Simulation summary

We ran RPBE on a (110)-oriented surface of B1 lead monoselenide (10.7 Å thick layer) and found that its electron affinity χ is 4.17 eV. As measured, PbSe (Fm-3m) has an electron affinity of 4.2 eV.
When a (110)-oriented surface of intermetallic NiFe [P4mm, tetragonal] (5.3 Å thick layer) is calculated with MACE-MPA-0 (machine-learned potential), the surface energy per unit area is 2.38 J m-2.